Within DFT-LDA, Bi₃YO₄Se₂ (Amm2) (remark: doubtful: it includes the strain energy of another functional's geometry) is found to have a mixing energy relative to Bi₂O₂Se and Y₂O₂Se in the I4/mmm structure of 10.24 meV/atom.